Computed values

When a (010) slab of barium scandium copper selenide BaScCuSe3 (space group P2_1/m) (4.0 Å film) is calculated with r2SCAN meta-GGA, the E_vac − E_VBM is 5.1 eV. When P on the O site (3-fold site) in magnesium vanadium oxide Mg3V2O8 (space group R-3m) (1 in 32) is calculated with GGA-PBEsol, the cell spin magnetic moment is 1 Bohr magnetons and the maximum local spin moment is 0.286 Bohr magnetons. We ran r²SCAN+SOC on a (110) slab of Mg3RhCu2 intermetallic (space group P4/mmm) (4.4 Å film) and found that its specific surface energy is 1.2 J m-2. When the (100) surface of BiSO3F (space group P21/m) (9.1 Å film) is calculated with HSE06 hybrid DFT, the E_vac − E_VBM is 7.6 eV. When CsNaPbF6 (space group P312) is calculated with evGW0@r²SCAN, the calculated max. energy gap near E_F is 8.412 eV and the calculated energy gap between occupied and unoccupied states is 8.412 eV. When CaBi2O6 (space group P-31m) is calculated with r2SCAN meta-GGA, the calculated max. energy gap near E_F is 1.613 eV and the calculated energy gap between occupied and unoccupied states is 1.613 eV. When a neutral O interstitial in MgNiZn11 intermetallic (space group P-1) (26-atom cell) is calculated with r2SCAN meta-GGA, the average DOS within approximately ±0.4 eV of the Fermi level is 0.271 states/eV per atom. When the rhodium platinum silicide RhPtSi (space group F-43m) is calculated with r²SCAN+SOC, the average DOS within approximately ±0.4 eV of the Fermi level is 0.323 states/eV per atom. When the (110) surface of ZrAg5 (space group P4/mmm) (6.2 Å film) is calculated with DFT-LDA, the WF is 4.2 eV. When a (111)-cut slab of palladium nickel nitride Pd2Ni6N (about 8 Å thick (on the ordered crystal's own axes), with V for the outermost Ni) is calculated with GGA-PBEsol, the average DOS within approximately ±0.2 eV of the Fermi level is 1.240 states/eV per atom. We ran HISS on Hg on the Al site in zirconium aluminum antimonide Zr5AlSb3 (space group P6_3/mcm) (1 in 4) and found that its average DOS within approximately ±0.4 eV of the Fermi level is 0.356 states/eV per atom. We ran r2SCAN meta-GGA on a neutral H vacancy in perovskite CsCaH3 (space group Pm-3m) (40-atom cell, from the pure elements) and found that its energy of formation is 1.3 eV. When SrAl2Ge2O8 (space group P-3) is calculated with GGA-PBEsol, the C44 is 27.76 GPa, the isotropic Poisson ratio (VRH) is 0.331, the polycrystalline longitudinal sound velocity is 6.130 km s⁻¹, the transverse elastic wave velocity in the polycrystal is 3.083 km s⁻¹ and the θ_D from elastic constants is 419.3 K. When the yttrium manganese ruthenium carbide YMnRuC2 (space group I-4m2) is calculated with r2SCAN meta-GGA (remark: doubtful: it relaxed to a cell whose proportions differ from the given one's by over 8%), the average DOS within approximately ±0.4 eV of the Fermi level is 0.413 states/eV per atom, the electron spin polarization in an energy window around E_F is -14.59 % and the maximum local spin moment is 2.525 Bohr magnetons. We ran HSE06 hybrid DFT on the (100) surface of PtAl3 (space group Pnma) (3.4 Å film) and found that its WF is 4.6 eV. We ran DSH on Hf3Sn2S3Se7 (space group P3m1) and found that its calculated max. energy gap near E_F is 1.651 eV and its calculated energy gap between occupied and unoccupied states is 1.651 eV. When BaScV2O8 (space group P-3m1) is calculated with r2SCAN meta-GGA, the a is 5.590 Å and the unit-cell parameter c is 7.328 Å. We ran SCAN+rVV10 on Zr4C3O (space group Cmmm) and found that its average DOS within approximately ±0.4 eV of the Fermi level is 0.243 states/eV per atom. We ran optPBE-vdW on Ga substituting for Al (12-fold site) in Y2PdCuAl4 (space group Amm2) (1 in 16) (remark: doubtful: it includes the strain energy of another functional's geometry) and found that its substitutional energy is 0.0 eV. We ran rVV10 on ordered TiSnS0.5Se3.5 (space group Cm) and found that its calculated energy gap is 0.0 eV. When the (010) surface of KZrSe2F (space group P21/m) (3.8 Å film) is calculated with r²SCAN+SOC (remark: doubtful: it includes the strain energy of another functional's geometry), the specific surface energy is 0.4 J m-2. We ran HSE03 on a neutral Mg vacancy (site 4 of 4) in Mg4Pt5Sn6 (space group Cm) (45-atom cell) and found that its average DOS within approximately ±0.4 eV of the Fermi level is 0.367 states/eV per atom. When a neutral Al vacancy (13-fold site) in Ir3Al4 (space group R-3m) (28-atom cell, Al-rich) is calculated with AM05 (remark: doubtful: it includes the strain energy of another functional's geometry), the energy of formation is 3.7 eV. When AgSn (space group I4/m) is calculated with GGA-PBEsol, the volume per atom is 22 Å3/atom.